First-principles data

Within transition-state theory on r²SCAN+rVV10, the reaction Si-O + H2O → Si-OH + H-O of one molecule with one Si-O bond in amorphous carbon-doped silicon oxide (SiCOH) with a methyl/Si molar ratio of one third (represented by Si30C10O55H30) (at a typical Si–O–Si linkage of 132°, breaking bond 1.62 Å, target Si bonded to 4 O, leaving O to 2 Si) (remark: not checked against measurements; the glass is a bond-switching model; no tunnelling or back reaction) is found to have a log10 prefactor (s⁻¹, incl. ZPE term, 25 °C) of 12.4, a lg k at 400 °C (rate constant k in s⁻¹, reactant molecule already beside the bond) of -2.6, a log10 of the reaction rate per bond in s⁻¹ at 400 °C, in equilibrium with the gas at 1 bar of -6.1, a log10 prefactor (s⁻¹, incl. ZPE term, 400 °C) of 11.8, a lg k at 900 °C (rate constant k in s⁻¹, reactant molecule already beside the bond) of 3.3 and a log10 of the reaction rate per bond in s⁻¹ at 900 °C, in equilibrium with the gas at 1 bar of -1.3.
An N atom (bonded to H, C and Si, and to Hf of the surface; one of 2 alike) of intact adsorbed SiH2(NHtBu)2 on (-111)-oriented monoclinic HfO2 after surface hydroxylation (2.3 × 10¹⁴ terminal and 2.3 × 10¹⁴ bridging OH groups/cm²) (0.76 nm⁻² coverage) was studied in HSE06 ΔSCF on r²SCAN+rVV10 geometries (remark: not checked against measurements), where its core-level N 1s binding-energy shift (relative to N bonded to H, C and Si in gaseous SiH2(NHtBu)2) equals -0.81 eV.
Within B2GP-PLYP-D3(BJ)//ωB97X-D3(BJ), the gas-phase dissociative electron attachment e⁻ + ZrCpF3 → ZrCpF2⁻ + F (remark: not checked against measurements) is found to have a reaction threshold energy from thermochemistry at 0 K of 5.96 eV.
Within r²SCAN, an O atom (bonded to 1 In and 2 Ga; 2.97 Å from the defect) at interstitial H (charge -1; as a hydroxyl; nearest metals Ga at 2.4 Å, Ga at 2.4 Å, Zn at 2.5 Å, In at 3.1 Å and In at 3.2 Å) in non-crystalline InGaZnO4 formed by cooling at 3 kelvin per picosecond (remark: not checked against measurements; a learned potential made the glass; metals trap two of the electrons, and in HSE06 such forms are almost never as stable as charge +1; includes a lasting rearrangement of the glass; without the cell's charged background, about 0.2 eV higher per unit of positive charge; with the core hole its sign may differ) is found to have an initial-state ΔBE(O 1s) vs. the O mean in the defect-free film of 0.28 eV and a ΔE_B(O 1s, initial state) with respect to the same site in the defect-free cell of 0.26 eV.
H2 adsorbed on W(110) was studied in r²SCAN+rVV10//rev-vdW-DF2 (remark: the same calculation in rev-vdW-DF2 missed its lab check), where its adsorption energy E_ads (negative = bound) equals -0.58 eV.
the dissociation of adsorbed Al(C2H5)3 into adsorbed Al(C2H5)2 and C2H5 on Al-terminated θ-CuAl2(001) with 4.1 preadsorbed C2H5 per nm² (1.46 nm² surface supercell) was studied in harmonic transition-state theory on optB88-vdW//rev-vdW-DF2 (remark: the same calculation in rev-vdW-DF2 missed its lab check on clean surfaces' barriers; the surface itself rearranges; the layer rearranges into a higher form than its reference, and a lower one may exist; getting through the layer probably has a higher barrier; may be too fast, as any rise to the separated fragments isn't counted), where its log10 k_f(200 °C) in s⁻¹ equals 7.3, its log10 k_f(300 °C) in s⁻¹ equals 7.9 and its log10 k_f(400 °C) in s⁻¹ equals 8.3.
Within ωB97X-D3(BJ), the transition state of the gas-phase ligand exchange Cu(Me-amd) + AlCl3 → CuCl + Al(Me-amd)Cl2 (singlet path, step 2 of 2; Me-amd: N,N'-dimethylacetamidinate) is found to have a r_Al–N (bond formed during the reaction) of 1.93 angstrom and a Mayer bond order of the new Al–N bond made by the reaction of 1.01.
the aqueous cleavage of the Ge-N bond of Ge(OH)3-NHGe(OH)3 (a cluster model of the oxidised surface of a nitride of Ge) by OH⁻ (3 further explicit waters, etchant at 1 mol/L, associative path) was studied in ωB97M-V/C-PCM//B3LYP-D4 (remark: this method missed its lab check), where its reactant-complex free energy at 25 °C, referenced to the free reactants equals -26.9 kJ/mol, its relative Gibbs energy of TS1 (Ge-O bond forming and H transfer, 25 °C, separated reactants taken as zero) equals -5.3 kJ/mol, its ΔG(INT1, adduct) at 25 °C relative to separated reactants equals -30.9 kJ/mol, its relative Gibbs energy of TS2 (hydrogen transfer, 25 °C, separated reactants as zero) equals -1.7 kJ/mol, its Gibbs energy ΔG of the 2nd intermediate (addition complex) relative to the infinitely separated reactants at 25 °C equals -20.3 kJ/mol and its free energy of the H-transfer transition state TS3 relative to the isolated reactants at 25 °C equals -11.5 kJ/mol.
Within PBEsol + Boltzmann transport with a constant mean free path, Heusler ScPd2In (space group Fm-3m) (geometry optimized at the r²SCAN level) (remark: the same calculation in r2SCAN missed its lab check; the lattice has imaginary phonons at 295 K in one or more functionals) is found to have an ordinary R_H at 295 K (low-field limit, negative if electron-like) of 1.01 ×10⁻¹⁰ m³/C.
Within LAK on r²SCAN geometries, an O atom (of a hydroxyl; neighbours In at 2.08 Å (which has 5 O), In at 2.21 Å (6 O); H at 0.983 Å; 0.98 Å from the defect) at interstitial H (charge -1; as a hydroxyl; nearest metals In at 2.5 Å, In at 2.8 Å, In at 2.8 Å, Ga at 2.8 Å and Zn at 2.9 Å) in amorphous 10:1:1 indium-gallium-zinc oxide (remark: such values missed their lab check; a learned potential made the glass; it may ionize in a larger cell; metals trap two of the electrons, and in HSE06 such forms are almost never as stable as charge +1; includes a lasting rearrangement of the glass; the sign means little, as η is near 1) is found to have an electric quadrupole coupling constant C_Q of the O-17 nucleus of -6.10 MHz and an EFG asymmetry parameter η of 0.88.
the gas-phase dissociative ionization e⁻ + TeMe(SiH3) → Te(SiH3)⁺ + CH3 + 2 e⁻ was studied in ωB97M-V//ωB97X-D3(BJ) (remark: not checked against measurements), where its reaction threshold energy from thermochemistry at 0 K equals 10.70 eV.
the gas-phase dissociative ionization e⁻ + BH2(NMe2) → BH2⁺ + NMe2 + 2 e⁻ was studied in B2GP-PLYP-D3(BJ)//ωB97X-D3(BJ) (remark: not checked against measurements), where its reaction threshold energy from thermochemistry at 0 K equals 13.81 eV.